PBEsol run on ordered NiGe0.25Si0.75 (space group Pm), pressurized to 16 GPa (remark: doubtful) finished: total DOS at the Fermi energy = 0.226 states/eV per atom